Within DFT-r2SCAN, Pt2MgSi2 (space group #63) (cell parameters taken from MgNi2Si2) is found to have a mean distance to the nearest neighbour of 2.342 Å and a mean distance from the Pt site to its 4 nearest neighbours of 2.324 Å. Within DFT-r2SCAN, Co3Mo (space group #166) (cell parameters taken from TaCo3) is found to have a mean distance to the nearest neighbour of 2.504 Å and a mean distance from the Mo site to its 12 nearest neighbours of 2.555 Å. Ni2WSi3 (space group #26) (ε_biax = +1.5% in the (100) plane, all other strains zero) was studied in DFT-r2SCAN, where its mean distance to the nearest neighbour equals 2.321 Å, its shortest distance from W to its first shell of neighbours equals 2.513 Å and its longest distance from W to its first shell of neighbours equals 2.894 Å. Within DFT-PBEsol, Mn2CuO4 (space group #227) (↑↑↓↓ spin order) is found to have a mean distance to the nearest neighbour of 1.935 Å. Within DFT-r2SCAN, Hf8In (space group I4/mmm) (on the lattice of Ti8In) is found to have a mean distance to the nearest neighbour of 2.901 Å and a mean distance from the Hf site to its 12 nearest neighbours of 2.928 Å. Within DFT-r2SCAN, Ir2Ru3Si5 (space group #12) (cell parameters taken from Co3Ir2Si5) is found to have a mean distance to the nearest neighbour of 2.350 Å and a mean distance from the Ru site to its first shell of neighbours of 2.538 Å. SiO2 (space group #87) (cell parameters taken from GeO2) was studied in DFT-r2SCAN, where its mean distance to the nearest neighbour equals 1.825 Å and its mean distance from the Si site to its 6 nearest neighbours equals 1.871 Å. Within DFT-r2SCAN, YPd2Mg3 (space group P6/mmm) (on the lattice of YNi2Mg3) is found to have a mean distance to the nearest neighbour of 2.715 Å and a mean distance from the Pd site to its 6 nearest neighbours of 2.613 Å. Within DFT-r2SCAN, SiTe2 (space group #205) (uniaxial strain ∥ [111]: +1.6%, transverse dimensions constant) is found to have a mean distance to the nearest neighbour of 2.797 Å, a shortest distance from Te to its first shell of neighbours of 2.789 Å and a longest distance from Te to its first shell of neighbours of 3.404 Å. CdHg2Zn2Se5 (space group R3m) (on the lattice of CdHg2Zn2S5) was studied in DFT-r2SCAN, where its mean distance to the nearest neighbour equals 2.436 Å and its mean distance from the Se site to its 4 nearest neighbours equals 2.476 Å. Within DFT-r2SCAN, AlGaZn4O7 (space group #194) (cell parameters taken from Zn4InAlO7) is found to have a mean distance to the nearest neighbour of 1.971 Å and a mean distance from the Ga site to its 6 nearest neighbours of 2.105 Å. Within DFT-PBEsol, NiVSi3 (space group #10) (cell parameters taken from HfNiSi3) is found to have a mean distance to the nearest neighbour of 2.275 Å and a mean distance from the V site to its 14 nearest neighbours of 2.944 Å.